Relaxed structures from a DFT study of interstitial O near the interface of SiO2 on 4H-SiC(11-20)

They can include metastable forms and reference structures, such as a clean host or a free molecule. Learned potentials proposed many of the starting structures, and made any amorphous part.

A periodic cell (C160H8O115Si212, charge -1, net moment 1 μB), relaxed in HSE06:
495
Lattice="10.6618 10.0772 0 -10.6618 10.0772 0 0.455 0.5969 26.1351" pbc="T T T"
C -2.547 12.18 0.538
C 8.119 12.185 0.534
C 4.571 7.062 0.648
C -4.237 9.51 0.612
C 6.442 9.509 0.604
Si -7.846 10.215 0.632
Si 2.819 10.217 0.597
C -7.825 12.138 0.593
C 2.841 12.144 0.583
Si 4.587 5.174 0.729
C -6.101 7.066 0.669
C -0.598 7.214 0.737
Si -4.309 7.612 0.675
Si 6.364 7.609 0.664
C 1.087 9.504 0.688
Si -2.537 10.275 0.723
Si 8.141 10.278 0.719
Si 4.582 15.256 0.737
C -0.597 17.286 0.747
Si 1.034 2.62 0.774
C 0.943 4.515 0.78
C -4.315 4.588 0.834
Si -0.728 5.344 0.798
C -9.565 9.499 0.755
Si 1.039 12.707 0.775
Si -4.319 12.791 0.784
Si 6.345 12.796 0.778
C 0.951 14.601 0.793
C -4.311 14.661 0.833
Si -0.725 15.417 0.806
Si 1.191 7.659 0.872
Si 1.189 17.733 0.904
Si -1.628 2.721 2.145
Si 5.476 10.214 2.146
Si 0.146 0.157 2.228
C 3.697 4.534 2.242
C -3.379 7.101 2.229
C 7.291 7.094 2.22
Si 3.739 7.697 2.234
Si -1.602 7.764 2.237
C -6.975 9.605 2.202
C -1.637 9.649 2.227
C 3.704 9.602 2.155
C 9.04 9.647 2.226
Si -5.201 10.214 2.17
Si 0.139 10.236 2.153
Si -6.953 12.729 2.193
Si 3.711 12.733 2.187
Si -1.628 12.793 2.15
Si -1.598 17.837 2.24
C 0.131 2.041 2.263
C -1.624 4.613 2.277
Si 1.925 5.144 2.284
Si -3.401 5.218 2.322
C 2.004 7.011 2.346
Si -6.931 7.702 2.262
C -5.189 12.101 2.266
C 0.132 12.12 2.257
C 5.476 12.103 2.258
C 3.696 14.617 2.25
C -1.621 14.684 2.282
Si 1.923 15.226 2.308
Si -3.396 15.289 2.322
C 1.996 17.097 2.386
C 1.062 9.581 3.634
C -4.293 9.608 3.731
C 6.401 9.606 3.696
Si 2.833 10.228 3.701
C -7.859 12.124 3.743
C 2.806 12.122 3.731
C -2.518 12.154 3.728
C 8.147 12.159 3.719
Si 1.021 2.667 3.795
C 1.025 4.545 3.811
C -4.304 4.567 3.82
Si -0.741 5.207 3.813
Si 4.593 5.183 3.78
C -6.039 7.091 3.784
C -0.732 7.108 3.784
C 4.637 7.078 3.753
Si -4.271 7.725 3.776
Si 1.056 7.699 3.79
Si 6.401 7.721 3.758
C -9.623 9.598 3.769
Si -7.85 10.232 3.756
Si -2.52 10.263 3.766
Si 8.155 10.265 3.751
Si -4.298 12.747 3.792
Si 1.022 12.741 3.803
Si 6.363 12.754 3.783
C -4.299 14.636 3.82
C 1.025 14.623 3.83
Si -0.741 15.277 3.822
Si 4.585 15.268 3.794
C -0.735 17.181 3.79
Si 1.047 17.783 3.837
Si 0.166 10.206 5.146
C 3.786 9.589 5.201
Si 5.518 10.239 5.246
C 0.134 2.053 5.325
Si -1.638 2.69 5.294
C -1.637 4.577 5.334
C 3.699 4.56 5.314
Si -3.413 5.206 5.345
Si 1.928 5.183 5.325
C -3.398 7.101 5.317
C 1.952 7.066 5.305
C 7.262 7.098 5.31
Si -6.957 7.714 5.318
Si -1.627 7.733 5.327
Si 3.727 7.707 5.279
C -6.966 9.605 5.296
C -1.622 9.62 5.3
C 9.024 9.62 5.298
Si -10.521 10.239 5.311
Si -5.189 10.238 5.296
C -5.19 12.13 5.321
C 0.138 12.094 5.32
C 5.475 12.132 5.307
Si -6.967 12.75 5.296
Si -1.631 12.751 5.308
Si 3.687 12.752 5.292
C -1.635 14.644 5.342
C 3.692 14.642 5.322
Si -3.411 15.276 5.345
Si -1.63 17.804 5.322
Si 1.91 15.254 5.365
C 1.928 17.16 5.36
C 1.218 9.486 6.504
Si 2.92 10.21 6.722
C -6.07 7.099 6.849
C 4.585 7.101 6.834
Si 1.054 7.666 6.829
Si 6.358 7.733 6.838
C -4.302 9.621 6.837
C 6.359 9.619 6.82
Si -7.858 10.241 6.84
Si 8.133 10.249 6.838
C -7.865 12.137 6.833
C 2.804 12.105 6.818
C 8.128 12.143 6.835
Si 1.02 2.685 6.862
C -4.307 4.573 6.87
C 1.027 4.574 6.866
Si -0.75 5.211 6.867
Si 4.578 5.205 6.853
C -0.739 7.107 6.86
Si -4.29 7.733 6.854
C -9.638 9.614 6.852
Si -2.513 10.249 6.862
C -2.528 12.151 6.86
Si 0.983 12.658 6.932
Si -4.308 12.762 6.864
Si 6.348 12.762 6.854
C 1.017 14.608 6.889
C -4.311 14.655 6.871
Si -0.747 15.277 6.876
Si 4.579 15.28 6.861
C -0.744 17.18 6.858
Si 1.031 17.8 6.875
O 0.746 10.417 7.436
C 3.669 9.618 8.35
C 0.124 2.069 8.403
Si -1.652 2.694 8.384
C -1.644 4.581 8.395
C 3.683 4.58 8.389
Si -3.421 5.213 8.402
Si 1.909 5.213 8.406
C -3.415 7.102 8.391
C 1.909 7.11 8.398
C 7.236 7.125 8.38
Si -6.97 7.726 8.38
Si -1.642 7.744 8.396
Si 3.683 7.734 8.37
C -6.979 9.615 8.38
C -1.72 9.612 8.43
C 9.013 9.624 8.378
Si -5.203 10.25 8.384
Si 5.449 10.25 8.365
Si 10.789 10.252 8.389
C -5.21 12.147 8.399
C 5.452 12.142 8.39
Si -6.985 12.766 8.376
Si -1.707 12.838 8.437
Si 3.665 12.751 8.369
C 3.683 14.646 8.391
C -1.677 14.709 8.406
Si -3.439 15.315 8.402
Si 1.906 15.277 8.411
C 1.917 17.18 8.404
Si -1.643 17.812 8.387
C 0.032 12.309 8.563
Si -0.113 10.447 8.811
Si 1.006 2.697 9.949
C -4.311 4.578 9.936
C 1.02 4.584 9.944
Si -0.754 5.222 9.926
Si 4.568 5.219 9.928
C -6.079 7.101 9.905
C -0.75 7.113 9.932
C 4.577 7.111 9.896
Si -4.305 7.736 9.919
Si 1.02 7.748 9.941
Si 6.35 7.743 9.912
C -9.655 9.63 9.931
C -4.348 9.626 9.941
C 6.333 9.63 9.911
Si -7.877 10.247 9.918
Si 2.756 10.251 9.905
Si 8.113 10.255 9.911
C -7.883 12.142 9.903
C 8.111 12.149 9.92
C 2.758 12.15 9.904
Si 6.333 12.769 9.933
C -4.323 14.673 9.939
Si -0.758 15.31 9.935
Si 4.574 15.284 9.927
C -0.748 17.201 9.925
Si 1.028 17.815 9.935
C 1.001 9.617 10.035
Si -2.569 10.265 9.966
C -2.59 12.164 9.961
Si -4.348 12.781 9.955
Si 0.991 12.839 10.025
C 1.028 14.709 9.98
C -3.396 7.111 11.446
C 7.268 7.12 11.438
Si -6.965 7.729 11.43
Si 3.683 7.732 11.421
C 3.663 9.622 11.447
C 8.995 9.636 11.449
Si 5.423 10.265 11.448
Si -7.012 12.769 11.438
Si 3.65 12.767 11.431
C 0.099 2.091 11.508
Si -1.671 2.702 11.458
C -1.639 4.589 11.456
C 3.68 4.574 11.462
Si -3.417 5.218 11.463
Si 1.916 5.223 11.481
C 1.915 7.111 11.469
Si -1.628 7.75 11.473
C -7.002 9.616 11.463
C -1.688 9.627 11.502
Si -5.243 10.265 11.467
Si 0.085 10.279 11.53
Si 10.77 10.27 11.469
C -5.243 12.158 11.495
C 5.43 12.156 11.476
Si -1.681 12.781 11.486
C -1.643 14.673 11.466
C 3.686 14.652 11.466
Si -3.42 15.3 11.466
Si 1.927 15.321 11.498
C 1.924 17.207 11.472
Si -1.624 17.828 11.457
C 0.091 12.182 11.571
C -6.022 7.05 12.902
C 4.638 7.051 12.892
Si 6.37 7.755 12.945
C -7.948 12.125 12.915
C 2.719 12.127 12.916
C -4.295 4.583 13.019
Si -0.724 5.245 12.969
Si 4.583 5.175 13.001
C -0.718 7.125 13.012
Si -4.287 7.756 12.953
Si 1.061 7.762 13.018
C -4.381 9.645 13.001
C 6.292 9.644 12.978
Si -7.914 10.246 12.99
Si -2.599 10.233 13.02
Si 2.749 10.246 12.987
Si 8.07 10.241 12.977
C -2.6 12.136 13.021
C 8.07 12.137 12.989
Si -4.351 12.777 13.046
Si 6.315 12.777 13.029
C -4.299 14.662 13.021
Si -0.723 15.325 12.974
Si 4.588 15.25 13.004
C -0.719 17.208 13.001
Si 1.062 17.841 13.013
C 0.981 19.714 13.01
Si 0.999 2.736 13.06
C 1.066 4.631 13.051
C 0.985 9.636 13.058
Si 1.003 12.822 13.097
C 1.072 14.722 13.066
Si -1.701 2.745 14.436
Si -6.816 7.701 14.394
Si 3.848 7.699 14.389
Si -7.113 12.689 14.433
Si 3.559 12.687 14.43
C -1.641 4.624 14.476
Si -3.39 5.319 14.493
C -3.413 7.178 14.503
C 2.067 7.221 14.536
C 7.249 7.178 14.494
Si -1.653 7.719 14.531
C -6.968 9.543 14.49
C 3.706 9.539 14.479
C -1.687 9.576 14.503
C 8.97 9.574 14.46
Si 0.026 10.233 14.549
Si 10.678 10.233 14.505
Si -1.698 12.825 14.458
C -1.638 14.707 14.483
Si -3.391 15.396 14.493
C 2.063 17.305 14.534
Si -1.654 17.797 14.518
C 0.042 2.053 14.588
C 3.709 4.514 14.587
Si 1.978 5.343 14.595
Si -5.241 10.239 14.579
Si 5.432 10.238 14.565
C -5.328 12.135 14.569
C 0.051 12.137 14.627
C 5.346 12.135 14.559
C 3.713 14.592 14.589
Si 1.98 15.426 14.603
H -2.175 9.94 15.414
H 8.473 9.951 15.361
H -7.808 12.185 15.634
H 2.873 12.18 15.634
O -5.92 7.286 15.732
O 4.749 7.289 15.728
O 0.946 5.076 15.822
O -7.625 9.501 15.797
O -4.486 9.486 15.835
O 3.04 9.503 15.782
O 6.19 9.488 15.821
O 0.949 15.163 15.833
O -0.976 17.024 15.846
O -4.244 5.029 15.857
Si -0.66 5.329 15.907
O -0.981 6.933 15.856
O 0.545 9.477 15.905
O -5.204 12.786 15.864
O 5.472 12.786 15.853
O -4.247 15.106 15.854
Si -0.658 15.417 15.912
O 0.541 19.558 15.858
O 0.322 2.452 15.975
Si -4.385 7.842 15.965
Si 6.284 7.844 15.959
Si 1.776 8.427 15.958
O -2.219 12.45 15.986
O 8.444 12.432 15.962
O 0.323 12.539 16.012
Si -5.687 14.373 15.981
Si 4.98 14.37 15.979
Si 1.768 18.507 15.954
Si -0.984 2.826 16.93
Si -0.987 12.923 16.954
O -1.069 4.441 17.212
O -1.07 14.541 17.224
O 1.677 7.626 17.349
O 1.654 17.714 17.347
O 4.353 4.606 17.427
O -3.748 7.516 17.427
O 6.93 7.521 17.418
O 4.349 14.681 17.422
O -0.973 2.092 18.334
O -0.983 12.188 18.355
Si 1.721 7.801 18.946
Si -3.52 8.139 18.914
Si 7.157 8.138 18.908
Si 1.72 17.879 18.945
O -2.075 8.882 18.98
O 8.598 8.89 18.98
Si -6.115 14.346 18.983
Si 4.54 14.352 18.98
O -7.365 8.031 19.23
O 3.295 8.036 19.244
O -4.825 9.072 19.162
O 5.846 9.06 19.155
O 0.611 8.917 19.345
O -6.623 12.863 19.282
O 4.004 12.881 19.284
O -4.557 14.419 19.378
O 6.101 14.405 19.362
O 0.62 19 19.352
O -6.994 10.423 19.638
O 3.696 10.433 19.622
O 1.384 6.482 19.831
O 1.385 16.556 19.826
Si -1.342 2.132 19.899
O 3.705 5.287 19.883
Si -6.275 9.027 19.867
Si 4.397 9.029 19.863
Si -1.351 12.205 19.919
O 3.72 15.385 19.882
Si -0.841 9.215 19.996
Si -0.833 19.301 20
O -3.488 7.089 20.133
O 7.204 7.086 20.125
O 7.77 12.551 20.133
O -2.9 12.548 20.155
O 1.729 2.044 20.256
Si -7.352 11.83 20.252
Si 3.306 11.826 20.251
O 1.719 12.088 20.266
O 9.689 10.756 20.448
O -0.985 10.746 20.451
Si 6.873 13.783 20.64
O -0.494 3.215 20.736
Si -3.789 13.788 20.655
Si 2.448 5.715 20.79
O -0.496 13.28 20.76
Si 2.451 15.789 20.785
Si 0.988 3.005 21.319
O -2.93 4.882 21.316
Si 0.993 13.067 21.323
O -2.918 14.958 21.324
O 1.715 4.438 21.43
O -0.94 8.419 21.388
O -6.082 8.656 21.426
O 4.593 8.666 21.423
O 1.73 14.497 21.408
O -0.926 18.508 21.394
Si -3.501 6.362 21.574
Si -3.48 16.444 21.57
O -6.92 11.866 21.804
O 3.744 11.859 21.801
O -4.84 13.331 21.769
O 5.825 13.32 21.753
O 3.024 6.625 22.002
O 3.011 16.696 22.009
O 5.662 6.372 22.133
O -5.016 6.366 22.152
Si -6.264 7.37 22.387
Si 4.414 7.373 22.375
O -2.568 7.018 22.715
Si -5.644 12.289 22.678
Si 5.019 12.29 22.674
O -2.549 17.099 22.713
O 1.02 2.314 22.791
Si -1.677 8.356 22.816
O 1.033 12.389 22.799
Si -1.662 18.44 22.822
O -4.74 11.011 22.999
O 5.927 11.016 23.003
O -2.66 9.585 23.143
O 8.01 9.589 23.142
O -6.263 7.875 23.916
O 4.422 7.868 23.904
Si -3.455 10.742 23.941
Si 7.217 10.747 23.938
O -0.539 8.259 23.965
O -2.565 12.098 23.955
O 8.106 12.104 23.951
O -6.116 12.97 24.049
O 4.543 12.987 24.036
O -0.521 18.351 23.972
O -0.602 3.771 24.074
O -0.606 13.839 24.07
Si 0.875 3.13 24.178
Si 0.875 13.21 24.18
O 2.242 4.009 24.359
O 2.237 14.1 24.361
O -3.052 4.553 24.459
O -3.049 14.626 24.46
Si -1.996 3.302 24.774
Si -1.999 13.371 24.776
Si 3.654 3.651 25.141
Si 3.653 13.74 25.135
Si -6.691 8.333 25.393
Si 3.978 8.33 25.374
Si -0.349 8.963 25.399
O -4.167 10.463 25.395
O 6.507 10.465 25.391
Si -0.342 19.042 25.416
O 4.336 5.075 25.546
Si -2.882 5.781 25.532
O -3.204 7.399 25.482
O 7.472 7.394 25.476
O 0.993 9.921 25.478
O -6.775 9.969 25.495
O 3.891 9.968 25.461
O -1.492 10.104 25.54
O 9.173 10.105 25.532
O 4.335 15.162 25.549
Si -2.873 15.852 25.532
O 0.985 20.013 25.547
O 0.781 2.435 25.639
O 0.782 12.52 25.643
O -1.275 5.634 25.702
O 2.492 7.723 25.694
H 6.031 12.961 25.743
O -1.266 15.703 25.706
O 2.485 17.805 25.721
H -4.635 12.956 25.751
H 1.92 5.511 26.044
H 1.932 15.603 26.062

A periodic cell (C160H8O115Si212, charge -2), relaxed in HSE06:
495
Lattice="10.6618 10.0772 0 -10.6618 10.0772 0 0.455 0.5969 26.1351" pbc="T T T"
C -2.559 12.19 0.532
C 8.103 12.176 0.531
C -4.248 9.518 0.609
C 6.427 9.512 0.616
Si -7.864 10.227 0.633
Si 2.801 10.222 0.632
C -7.836 12.15 0.595
C 2.829 12.154 0.594
Si 4.57 5.188 0.744
C -6.117 7.074 0.659
C 4.553 7.073 0.668
C -0.615 7.219 0.721
Si -4.324 7.616 0.669
Si 6.342 7.615 0.677
C 1.07 9.518 0.721
Si -2.54 10.277 0.728
Si 8.122 10.277 0.725
Si 4.573 15.263 0.734
C -0.609 17.297 0.749
Si 1.024 2.638 0.786
C 0.935 4.529 0.794
C -4.328 4.587 0.83
Si -0.741 5.349 0.8
C -9.582 9.509 0.756
Si 1.026 12.72 0.782
Si -4.331 12.8 0.786
Si 6.332 12.796 0.783
C 0.942 14.615 0.787
C -4.324 14.671 0.839
Si -0.735 15.429 0.806
Si 1.172 7.67 0.919
Si 1.177 17.743 0.904
Si -1.643 2.711 2.142
Si -1.641 12.812 2.145
Si 0.13 0.164 2.233
C -3.405 7.1 2.212
C 7.278 7.105 2.228
Si -1.623 7.754 2.223
C -6.993 9.611 2.196
C 3.699 9.615 2.188
C -1.648 9.656 2.233
C 9.019 9.651 2.237
Si -5.218 10.219 2.163
Si 5.459 10.218 2.164
Si 0.135 10.264 2.197
Si -6.964 12.744 2.198
Si 3.704 12.746 2.197
C 3.69 14.63 2.248
Si -1.612 17.843 2.245
C 0.122 2.042 2.268
C 3.683 4.547 2.254
C -1.642 4.581 2.261
Si -3.408 5.217 2.319
Si 1.908 5.177 2.311
Si -6.939 7.708 2.259
Si 3.706 7.707 2.267
C -5.202 12.11 2.265
C 0.113 12.15 2.257
C 5.469 12.108 2.266
C -1.632 14.703 2.279
Si 1.916 15.234 2.304
Si -3.408 15.3 2.327
C 1.978 7.037 2.394
C 1.987 17.106 2.381
C -0.796 7.03 3.693
C -4.321 9.612 3.712
C 6.364 9.611 3.73
C 1.085 9.689 3.655
Si 2.815 10.259 3.731
C -7.864 12.124 3.746
C -2.531 12.182 3.71
C 2.812 12.153 3.746
C 8.137 12.152 3.725
Si 1.016 2.674 3.802
C 1.019 4.542 3.827
C -4.307 4.568 3.822
Si -0.76 5.19 3.796
Si 4.58 5.195 3.795
C -6.044 7.099 3.778
C 4.631 7.094 3.775
Si -4.265 7.727 3.778
Si 6.385 7.727 3.77
C -9.631 9.601 3.77
Si -7.858 10.236 3.754
Si -2.556 10.289 3.758
Si 8.129 10.265 3.767
Si 1.011 12.739 3.81
Si -4.306 12.758 3.788
Si 6.358 12.757 3.791
C -4.311 14.648 3.824
C 1.022 14.634 3.826
Si -0.745 15.283 3.819
Si 4.587 15.278 3.79
C -0.74 17.187 3.79
Si 1.04 17.79 3.833
Si 0.99 7.756 3.907
Si 0.136 0.161 5.313
C 0.131 2.046 5.331
Si -1.642 2.687 5.297
C 3.707 4.537 5.324
C -1.641 4.56 5.337
Si -3.405 5.223 5.341
Si 1.936 5.18 5.346
C -3.39 7.109 5.314
C 7.261 7.101 5.316
Si -6.954 7.718 5.312
Si 3.716 7.708 5.313
Si -1.538 7.771 5.317
O 0.141 8.395 5.332
C -6.971 9.606 5.296
C 3.691 9.613 5.295
C 9.019 9.617 5.305
C -1.762 9.711 5.298
Si -5.189 10.233 5.287
Si 0.136 10.157 5.311
Si 5.46 10.239 5.288
C -5.186 12.124 5.32
C 0.131 12.126 5.331
C 5.472 12.134 5.321
Si -6.963 12.743 5.297
Si -1.631 12.753 5.296
Si 3.696 12.768 5.295
C -1.641 14.653 5.338
C 3.696 14.657 5.323
Si -3.413 15.281 5.343
Si 1.918 15.274 5.345
Si -1.633 17.805 5.322
C 2.024 7.017 5.353
C 1.928 17.171 5.354
C -6.071 7.1 6.848
Si -4.284 7.723 6.837
Si 6.365 7.724 6.849
Si 0.982 7.77 6.787
C -4.326 9.613 6.848
C 6.358 9.612 6.835
Si -7.86 10.237 6.838
Si 8.129 10.244 6.842
Si -2.554 10.266 6.843
C -7.862 12.127 6.837
C 8.13 12.133 6.843
C 2.815 12.16 6.835
Si 1.022 2.68 6.866
C -4.303 4.573 6.871
C 1.025 4.554 6.878
Si -0.759 5.184 6.883
Si 4.582 5.203 6.854
C -0.796 7.019 6.947
C 4.607 7.097 6.852
C -9.638 9.608 6.854
Si 2.817 10.265 6.858
C -2.538 12.161 6.856
Si 1.017 12.747 6.857
Si -4.308 12.764 6.859
Si 6.356 12.763 6.857
C 1.028 14.649 6.879
C -4.306 14.653 6.873
Si -0.745 15.281 6.863
Si 4.589 15.285 6.857
C -0.741 17.179 6.858
Si 1.034 17.798 6.872
C 1.086 9.711 6.962
C 0.128 2.054 8.411
Si -1.65 2.673 8.393
C -1.648 4.541 8.413
C 3.689 4.572 8.391
Si -3.411 5.204 8.4
Si 1.912 5.225 8.395
C -3.423 7.098 8.397
C 1.915 7.109 8.39
C 7.26 7.103 8.386
Si -6.962 7.721 8.376
Si -1.643 7.714 8.403
Si 3.682 7.722 8.367
C -6.981 9.609 8.384
C -1.645 9.618 8.383
C 3.71 9.614 8.39
C 9.018 9.613 8.384
Si -5.207 10.242 8.378
Si 5.47 10.242 8.381
Si 0.141 10.27 8.415
C -5.205 12.138 8.398
C 5.466 12.139 8.398
C 0.12 12.164 8.423
Si -6.981 12.763 8.372
Si -1.649 12.775 8.39
Si 3.688 12.766 8.373
C -1.639 14.663 8.399
C 3.696 14.655 8.397
Si -3.413 15.286 8.396
Si 1.92 15.281 8.404
C 1.924 17.178 8.405
Si -1.632 17.803 8.389
Si 0.132 20.321 8.391
Si 1.014 2.691 9.946
C -4.302 4.572 9.942
C 1.029 4.575 9.944
Si -0.746 5.206 9.921
Si 4.583 5.205 9.919
C -6.073 7.097 9.908
C -0.74 7.1 9.943
C 4.595 7.097 9.9
Si -4.299 7.726 9.915
Si 1.035 7.728 9.913
Si 6.366 7.725 9.911
C -9.648 9.618 9.936
C -4.317 9.617 9.922
C 6.355 9.613 9.924
Si -7.872 10.242 9.915
Si -2.535 10.244 9.91
Si 2.791 10.239 9.912
Si 8.126 10.24 9.92
C -7.875 12.133 9.904
C -2.545 12.143 9.93
C 2.788 12.137 9.903
C 8.118 12.129 9.934
Si -4.318 12.763 9.934
Si 6.346 12.761 9.937
C -4.302 14.653 9.936
Si -0.741 15.287 9.921
Si 4.587 15.281 9.927
C -0.733 17.182 9.925
Si 1.036 17.805 9.932
C 1.013 9.624 9.959
Si 1.013 12.771 9.95
C 1.033 14.659 9.95
C -3.381 7.104 11.448
C 7.284 7.104 11.443
Si -6.957 7.714 11.427
Si 3.703 7.712 11.42
Si 5.443 10.249 11.45
Si -5.219 10.252 11.45
Si -6.995 12.758 11.428
Si 3.667 12.755 11.429
C 0.11 2.079 11.513
Si -1.66 2.689 11.461
C -1.628 4.576 11.461
C 3.695 4.562 11.459
Si -3.403 5.207 11.463
Si 1.928 5.213 11.469
C 1.93 7.105 11.461
Si -1.608 7.735 11.462
C -6.984 9.604 11.456
C -1.656 9.623 11.459
C 3.68 9.603 11.457
C 9.011 9.619 11.456
Si 0.122 10.256 11.48
C -5.22 12.144 11.481
C 5.443 12.142 11.482
C 0.11 12.159 11.518
Si -1.66 12.767 11.459
C 3.697 14.639 11.464
C -1.627 14.657 11.456
Si -3.404 15.284 11.459
Si 1.932 15.288 11.476
C 1.932 17.182 11.465
Si -1.608 17.811 11.456
Si 0.121 20.335 11.47
C -6.011 7.036 12.899
C 4.653 7.036 12.896
Si -4.277 7.741 12.949
Si 6.385 7.74 12.946
C -7.93 12.113 12.91
C 2.732 12.111 12.911
C -4.284 4.57 13.021
C 1.081 4.623 13.048
Si -0.712 5.232 12.966
Si 4.597 5.16 12.995
C -0.706 7.114 13.011
Si 1.076 7.745 13.005
C -4.358 9.632 12.987
C 0.999 9.621 13.02
C 6.306 9.63 12.985
Si -7.896 10.234 12.983
Si -2.578 10.227 12.982
Si 2.766 10.231 12.984
Si 8.084 10.227 12.981
C -2.58 12.126 12.996
C 8.083 12.123 12.996
Si -4.334 12.764 13.031
Si 6.328 12.764 13.032
C -4.284 14.648 13.017
Si 4.598 15.236 13
Si -0.711 15.309 12.963
C -0.705 17.191 13.001
Si 1.075 17.823 13.007
C 1 19.699 13.008
Si 1.015 2.726 13.056
Si 1.015 12.801 13.06
C 1.082 14.7 13.051
Si -1.686 2.733 14.438
Si -6.803 7.686 14.39
Si 3.861 7.685 14.388
Si -7.094 12.676 14.426
Si 3.568 12.674 14.426
Si -1.686 12.811 14.436
C -1.627 4.613 14.477
Si -3.378 5.304 14.492
C -3.401 7.165 14.501
C 2.079 7.21 14.53
C 7.263 7.164 14.497
Si -1.64 7.704 14.524
C -6.948 9.528 14.482
C 3.716 9.527 14.482
C -1.676 9.561 14.469
C 8.988 9.559 14.462
Si 0.035 10.219 14.511
Si 10.696 10.221 14.502
C -1.626 14.692 14.473
Si -3.378 15.382 14.489
C 2.077 17.288 14.53
Si -1.64 17.781 14.517
C 0.059 2.042 14.589
C 3.724 4.501 14.583
Si 1.991 5.331 14.588
Si -5.219 10.226 14.568
Si 5.445 10.224 14.568
C -5.307 12.123 14.56
C 0.058 12.119 14.594
C 5.355 12.122 14.561
C 3.723 14.577 14.585
Si 1.992 15.407 14.591
H -2.169 9.937 15.371
H 8.495 9.935 15.365
H -7.783 12.168 15.629
H 2.881 12.167 15.631
O -5.906 7.275 15.731
O 4.76 7.275 15.729
O 0.961 5.068 15.819
O -7.606 9.486 15.79
O -4.467 9.473 15.826
O 3.056 9.486 15.789
O 6.2 9.474 15.825
O 0.961 15.146 15.821
O -0.963 17.005 15.845
O -4.233 5.015 15.856
Si -0.645 5.32 15.904
O -0.968 6.926 15.854
O 0.559 9.467 15.866
O -5.186 12.774 15.856
O 5.478 12.773 15.856
O -4.232 15.091 15.852
Si -0.645 15.399 15.901
Si 1.783 18.494 15.949
O 0.56 19.549 15.855
O 0.339 2.44 15.977
Si -4.372 7.829 15.962
Si 6.295 7.829 15.961
Si 1.785 8.414 15.95
O -2.208 12.428 15.962
O 8.461 12.422 15.965
O 0.333 12.52 15.982
Si -5.673 14.36 15.975
Si 4.989 14.359 15.977
Si -0.968 2.818 16.932
Si -0.976 12.9 16.932
O -1.051 4.434 17.212
O -1.057 14.517 17.209
O 1.669 7.625 17.346
O 1.66 17.708 17.345
O 4.361 4.599 17.418
O -3.737 7.505 17.425
O 6.933 7.507 17.424
O 4.358 14.674 17.418
O -0.961 2.088 18.338
O -0.979 12.17 18.337
Si 1.716 7.806 18.944
Si -3.515 8.131 18.912
Si 7.153 8.127 18.915
Si 1.714 17.887 18.942
O -2.076 8.885 18.974
O 8.591 8.883 18.985
Si -6.117 14.361 18.98
Si 4.541 14.363 18.981
O -7.377 8.059 19.231
O 3.285 8.061 19.238
O -4.823 9.058 19.152
O 5.843 9.05 19.158
O 0.604 8.919 19.339
O -6.673 12.901 19.296
O 3.985 12.904 19.299
O 0.608 19.003 19.344
O -4.556 14.404 19.365
O 6.101 14.407 19.366
O -6.95 10.45 19.621
O 3.724 10.451 19.625
O 1.389 6.484 19.828
O 1.384 16.564 19.824
Si -1.339 2.135 19.902
O 3.731 5.336 19.867
Si -6.27 9.037 19.864
Si 4.396 9.035 19.87
Si -1.346 12.209 19.904
O 3.727 15.417 19.864
Si -0.846 9.22 19.995
Si -0.841 19.301 20.005
O -3.479 7.084 20.131
O 7.193 7.078 20.132
O -2.894 12.554 20.143
O 7.775 12.563 20.128
O 1.714 1.999 20.27
Si -7.358 11.833 20.26
Si 3.306 11.832 20.263
O 1.716 12.072 20.272
O -0.984 10.753 20.444
O 9.676 10.757 20.451
Si 6.871 13.786 20.647
O -0.485 3.217 20.736
O -0.487 13.291 20.731
Si -3.793 13.784 20.651
Si 2.462 5.719 20.781
Si 2.456 15.798 20.776
Si 0.995 2.994 21.321
O -2.936 4.884 21.325
Si 0.993 13.07 21.317
O -2.933 14.957 21.33
O 1.751 4.416 21.39
O -0.947 8.425 21.384
O -6.085 8.666 21.421
O 4.582 8.666 21.428
O 1.745 14.493 21.384
O -0.929 18.511 21.398
Si -3.499 6.369 21.581
Si -3.49 16.444 21.584
O -6.929 11.864 21.81
O 3.736 11.865 21.813
O -4.854 13.325 21.751
O 5.82 13.313 21.75
O 3.02 6.622 22.005
O 3.01 16.703 22.001
O -5.017 6.381 22.149
O 5.655 6.385 22.155
Si -6.267 7.382 22.388
Si 4.402 7.382 22.397
O -2.564 7.028 22.714
Si -5.653 12.296 22.685
Si 5.014 12.292 22.686
O -2.549 17.1 22.714
O 1.021 2.326 22.799
Si -1.678 8.372 22.819
O 1.017 12.406 22.796
Si -1.668 18.446 22.828
O -4.745 11.022 23.003
O 5.918 11.015 23.01
O -2.671 9.598 23.129
O 7.998 9.591 23.139
O -6.279 7.891 23.911
O 4.391 7.885 23.92
Si 7.208 10.748 23.95
Si -3.455 10.753 23.945
O -2.573 12.113 23.947
O 8.094 12.106 23.945
O -0.532 8.291 23.954
O -6.129 12.994 24.042
O 4.539 12.997 24.041
O -0.526 18.36 23.974
O -0.616 3.768 24.067
O -0.618 13.852 24.065
Si 0.865 3.143 24.187
Si 0.864 13.224 24.183
O 2.232 4.025 24.358
O 2.233 14.104 24.352
O -3.064 4.553 24.456
O -3.06 14.639 24.461
Si -2.009 3.302 24.778
Si -2.009 13.383 24.781
Si 3.643 3.667 25.148
Si 3.643 13.744 25.144
Si -6.708 8.345 25.394
Si 3.954 8.344 25.402
Si -0.349 8.978 25.405
O -4.177 10.472 25.39
O 6.495 10.47 25.399
Si -0.356 19.051 25.423
Si -2.892 5.782 25.533
O -3.223 7.398 25.472
O 7.454 7.403 25.483
O -6.794 9.982 25.491
O 0.975 9.954 25.506
O 3.88 9.982 25.49
O -1.512 10.108 25.53
O 9.152 10.105 25.534
O 4.321 15.17 25.546
Si -2.889 15.862 25.541
O 0.965 20.03 25.548
O 0.772 2.453 25.647
O 4.326 5.088 25.553
O 0.771 12.54 25.643
O -1.285 5.632 25.696
O 2.469 7.745 25.72
O -1.279 15.718 25.705
O 2.466 17.82 25.712
H -4.648 12.971 25.75
H 6.015 12.958 25.751
H 1.919 5.53 26.064
H 1.922 15.618 26.056
